PBEsol ΔSCF on r2SCAN+rVV10 geometries gives a surface Ti atom (bonded to 5 Si, and to 2 C of the adsorbate; level with the adsorbate-free surface's top heavy atom) beside intact adsorbed Mo(CO)6 on bare C54-TiSi2(001) (coverage 0.64 per nm²) (remark: its lab check passed, but had no case like this; the thin slab distorts; the surface is metastable, as it has a lower form; at best metastable, as a reacted form is lower) a titanium 2p3/2 core-electron binding energy shift (ΔCEBE) from the same level in the substrate of 0.65 eV. r2SCAN ΔSCF on r2SCAN+rVV10 geometries gives a surface Ti atom (bonded to 5 O, and to N of the adsorbate; 1.6 Å below the adsorbate-free surface's top heavy atom) beside intact adsorbed 1,2,4-triazole on hydroxyl-covered anatase TiO2(001) with a terminal OH density of 4.7 × 10¹⁴ cm⁻² (adsorbed at an areal density of 0.78/nm²) (remark: the real surface's full reconstruction is left out; less sure for a transition metal in a compound) a titanium 2p3/2 core-electron binding energy shift (ΔCEBE) from the same level in the substrate of 0.03 eV, an initial-state contribution to the Ti 2p3/2 core-level shift relative to the substrate peak of -0.08 eV and a Ti 2p3/2 final-state shift vs. the substrate line of 0.11 eV. RPBE ΔSCF on r2SCAN+rVV10 geometries predicts that a Ti atom (bonded to 4 F, and to Ru of the surface) of intact adsorbed TiF4 on clean Ru(0001) surface (adsorbed at an areal density of 0.99/nm²) (remark: not checked against measurements; less sure for a transition metal in a compound) has a Ti 2p3/2 BE shift from Ti with 4 bonded F neighbors in TiF4 vapor (WF of the adsorbate-free surface added) of -6.34 eV. RPBE ΔSCF on r2SCAN+rVV10 geometries gives a surface Ti atom (bonded to 5 N, and to Cl of the adsorbate; 0.1 Å below the adsorbate-free surface's top heavy atom; one of 2 alike) beside intact adsorbed AlMeCl2 on bare TiN(100) (coverage 0.86 per nm²) (remark: its lab check passed, but had no case like this) a titanium 2p3/2 core-electron binding energy shift (ΔCEBE) from the same level in the substrate of 0.05 eV. HSE06 ΔSCF on r2SCAN+rVV10 geometries gives a Ti atom (in I3Ti; bonded to 3 I, and to Cl of the surface) of reacted TiI4 (split into ClI3Ti (with Cl from the slab, with no bond to the surface) and I (on Si)) on Cl-terminated Si(100)-(2×1) (one Cl per dimer atom) (adsorbed at an areal density of 0.85/nm²) (remark: not checked against measurements; other products may be lower; less sure, as electrons probably drifted into a level that the hole pulls down; less sure for a transition metal in a compound) a core-level Ti 2p3/2 binding-energy shift (relative to Ti bonded to 4 I in gaseous titanium tetraiodide) of -0.63 eV.